Simulation summary

NaAlSiSe4 in I-4, on the lattice of AgAlSiSe4
functional: r2SCAN
conduction-band effective mass: 0.66 m0

monoclinic C₈H₄N₂O₂ in P2₁/c, No. 14
functional: r2SCAN+D3(BJ)
conduction-band effective mass: 2.90 m0

brookite TiO₂ in Pbca, No. 61
functional: r2SCAN
conduction-band effective mass: 1.36 m0
experiment: TiO2 (anatase, I41/amd): electron mass 1 m_e (single crystal)

orthorhombic Al₄Ga₂AsSb₅ in Pmm2, No. 25
functional: r2SCAN
conduction-band effective mass: 0.15 m0

monoclinic Mo₃SSe₅ in Cm, No. 8, +1.5% biaxial strain in the (001) plane
functional: rev-vdW-DF2
remark: doubtful
conduction-band effective mass: 0.64 m0

rhombohedral Sc₅GaInSb₇ in R3m, No. 160
functional: r2SCAN
conduction-band effective mass: 0.09 m0

orthorhombic Ag₂RaSiS₄ in I222, No. 23, +1.2% shear strain between [010] and [001]
functional: r2SCAN
conduction-band effective mass: 0.28 m0

monoclinic MoMnO₄ in C2/c, No. 15
functional: HSE06
remark: not the ground state
conduction-band effective mass: 1.70 m0

trigonal Al₅InAs₃Sb₃ in P3m1, No. 156
functional: r2SCAN
conduction-band effective mass: 0.12 m0

orthorhombic ScHSSe in Cmc2₁, No. 36
functional: LDA
conduction-band effective mass: 1.16 m0

triclinic PtHfS₄ in P1, No. 1, at 3 GPa
functional: r2SCAN+D3(BJ)
conduction-band effective mass: 0.67 m0

AlSiO3 in P-31m, +2% uniaxial strain along [1-100], other dimensions held
functional: SCAN
remark: doubtful
conduction-band effective mass: 1.17 m0

LaH2Br in R-3m
functional: r2SCAN+D3(BJ)
conduction-band effective mass: 2.41 m0

trigonal Al₂TeO₆ in P3̄1m, No. 162, -3% biaxial strain in the (11-20) plane
functional: PBEsol
conduction-band effective mass: 0.35 m0

rhombohedral MgB₂GeO₆ in R3̄, No. 148, +3% shear strain between [1-100] and [0001]
functional: PBEsol
conduction-band effective mass: 1.06 m0

LiNbO3-type SnZnO₃ in R3c, No. 161, +0.75% biaxial strain in the (11-20) plane
functional: PBEsol+D3(BJ)
conduction-band effective mass: 0.18 m0

tetragonal Ga₂Te₅ in I4/m, No. 87
functional: MS-PBEl
conduction-band effective mass: 0.20 m0

triclinic PSiF₇ in P1̄, No. 2
functional: LDA
remark: doubtful
conduction-band effective mass: 2.37 m0

triclinic C₂₄H₂₂N₂O₄ in P1̄, No. 2, at 1.5 GPa
functional: r2SCAN+D3(BJ)
remark: doubtful: two programs disagree under rVV10
conduction-band effective mass: 1.47 m0

SrPtO3 in P63/mmc
functional: r2SCAN+rVV10
conduction-band effective mass: 0.86 m0

orthorhombic LuSrF₅ in Immm, No. 71, on the lattice of SrScF5
functional: r2SCAN
conduction-band effective mass: 0.61 m0

cubic Mo₅MgTe₈ in F4̄3m, No. 216
functional: r2SCAN+SOC
remark: doubtful: the gap is so narrow that the bands may be inverted
conduction-band effective mass: 0.95 m0

orthorhombic MgSiN₂ in Pna2₁, No. 33
functional: PBEsol
conduction-band effective mass: 0.35 m0

trigonal Al₄In₂As₅Sb in P3m1, No. 156
functional: r2SCAN
conduction-band effective mass: 0.10 m0

rhombohedral HfIn₂MgO₆ in R3̄, No. 148, -1.5% uniaxial strain along [1-100], other dimensions held
functional: PBEsol
conduction-band effective mass: 0.33 m0

tetragonal ZnCdMg₂Se₄ in I4̄2m, No. 121
functional: r2SCAN
conduction-band effective mass: 0.17 m0

tetragonal Lu₂Ba₃S₆ in I4/mmm, No. 139
functional: r2SCAN
conduction-band effective mass: 0.91 m0

monoclinic Y₂C₃N₆ in C2/m, No. 12, -1.2% biaxial strain in the (001) plane
functional: PBEsol
conduction-band effective mass: 0.78 m0

monoclinic C₆H₈Cl₂N₂Pt in P2/c, No. 13
functional: r2SCAN+rVV10
conduction-band effective mass: 1.50 m0

AlNF in C2/m, on the lattice of InNF
functional: optB86b-vdW
conduction-band effective mass: 0.67 m0

cubic AlLiK₂H₆
functional: LAK
conduction-band effective mass: 0.50 m0

triclinic C₆H₂₂Br₄N₂Sn in P1̄, No. 2, at 2 GPa
functional: vdW-DF-cx
conduction-band effective mass: 1.18 m0